1. clean Co(0001), O atom (in Cl2MoO; bonded to Mo, and to 2 Co of the surface) of reacted MoOCl4 (split into Cl2MoO (on Co) and 2 × Cl (on Co)), coverage 1.19 per nm²: r2SCAN ΔSCF on r2SCAN+rVV10 geometries (remark: not checked against measurements; other products may be lower) O 1s binding energy plus the adsorbate-free surface's work function minus the 1s binding energy of O bonded to Mo in gaseous MoOCl4 -3.51 eV, ΔBE_initial(O 1s) vs. O bonded to Mo in MoOCl4(g), with Φ of the adsorbate-free surface added -0.83 eV, electronic relaxation part of the work-function-corrected oxygen 1s XPS shift vs. O attached to Mo in MoOCl4 vapour (Φ of the adsorbate-free surface added) -2.68 eV
2. vapor-phase ligand metathesis of AlH(CH3)2 with Al(C2H5)3 giving Al(C2H5)(CH3)2 and AlH(C2H5)2: PW6B95-D3(BJ)//ωB97X-D3(BJ) (remark: not checked against measurements) H(products) − H(reactants) at 298 K 0.1 kJ mol⁻¹
3. gaseous GaMe2(iBu)⁺, doublet, cation of: isobutyldimethylgallium: ωB97X-D3(BJ) minimum Ga–C distance between central atom and ligand 1.928 Å, max. central atom-ligand distance d(Ga-C) 2.281 Å, smallest angle between two Ga–C bonds at the same Ga atom 103 degrees, largest carbon–gallium–carbon bond angle 153 degrees
4. clean Ir(111), Sn atom (bonded to 4 N, and to 2 Ir of the surface) of intact adsorbed Sn(NMe2)4, coverage 0.98 per nm²: PBEsol ΔSCF on r2SCAN+rVV10 geometries (remark: its lab check passed, but had no case like this; partly dissociated, with a bond stretched by over 18%; its calibration, in a metal, may not carry over; at best metastable, as a reacted form is lower) Sn 3d5/2 BE (vs. EF, one-point calibration to experiment) 484.99 eV
5. clean Ru(0001), reaction Ru(acac)2(CO)2 → Ru(acac)(CO)2* + acac* (Ru(acac)2(CO)2 = bis(acetylacetonato)dicarbonylruthenium), 1.57 nm² cell, gas at 10 Pa: transition-state theory on r2SCAN+rVV10 (remark: this method missed its lab check on sticking probabilities; a higher saddle may lie on the way; crowded by its periodic images; the adsorbed molecule has a nearly broken bond; with estimated vibrations) log10(A / s⁻¹) for the reaction from the adsorbed state at 250 °C 13.6, base-10 logarithm of the unimolecular rate constant from the adsorbed state in s⁻¹ at 250 °C 5.7
6. interstitial Rh in amorphous Ru50Ta50, relaxed from the largest voids, mean over sites: RPBE on r2SCAN geometries (remark: not checked against measurements; a learned potential made the glass; other atoms move most in some hops) saddle-point energy of the lowest-barrier hop relative to bulk Rh 0.77 eV
7. the gas-phase dissociative ionization e⁻ + GaH2(NEtMe) → GaH(NEtMe) + H⁺ + 2 e⁻: r2SCAN-D4//ωB97X-D3(BJ) (remark: not checked against measurements) 0 K thermochemical limit for the reaction 16.95 eV
8. t-phase Hf0.5Zr0.5O2 (P42/nmc) with 3.12% Ca (cation-site basis) and 1.56% compensating O vacancies (O-site basis), clamped to the polar phase's (001) plane at -3% biaxial strain, in its own lowest orientation, one quasi-random Zr16Hf15CaO63 cell: PBEsol (remark: the same calculation in r2SCAN+rVV10 missed its lab check) mean strain-clamped static permittivity, electronic plus ionic 44.8, through-thickness static dielectric constant κ at constant strain, for a film with its fourfold axis along the normal 19.9, lowest eigenvalue of the clamped static dielectric tensor 19.8, intermediate principal static dielectric constant (strain-clamped) 47.9, largest principal static dielectric constant at fixed strain 66.6